Calculated properties

Sr₂ScNbO₆ (P4/mmm) was studied in SevenNet-0 (machine-learned potential), where its Voigt–Reuss–Hill shear modulus equals 77.26 GPa, its Hill-averaged Young's modulus equals 196.9 GPa, its stiffness matrix element C11 equals 296.9 GPa, its stiffness matrix element C12 equals 77.94 GPa, its stiffness matrix element C13 equals 74.85 GPa and its stiffness matrix element C33 equals 262.9 GPa.

CsPbCl₂Br (P4/mmm) was studied in PET-OMAD-S+D3(BJ) (machine-learned potential), where its Voigt–Reuss–Hill shear modulus equals 8.75 GPa, its Hill-averaged Young's modulus equals 23.55 GPa, its stiffness matrix element C11 equals 63.85 GPa, its stiffness matrix element C12 equals 7.37 GPa, its stiffness matrix element C13 equals 6.57 GPa and its stiffness matrix element C33 equals 60.58 GPa.

Ca₂MgZn₃O₆ (R3) was studied in SevenNet-l3i5 (machine-learned potential), where its Voigt–Reuss–Hill shear modulus equals 29.45 GPa, its Hill-averaged Young's modulus equals 80.34 GPa, its stiffness matrix element C11 equals 135.9 GPa, its stiffness matrix element C12 equals 77.66 GPa, its stiffness matrix element C13 equals 79.35 GPa and its stiffness matrix element C33 equals 141.4 GPa.

Within GFN1-xTB (tight binding), Ge3C5 (P-43m) is found to have a Voigt–Reuss–Hill shear modulus of 142.4 GPa, a Hill-averaged Young's modulus of 350.0 GPa, a stiffness matrix element C11 of 367.5 GPa, a stiffness matrix element C12 of 138.8 GPa, a stiffness matrix element C44 of 164.9 GPa and a VRH Poisson's ratio of 0.229.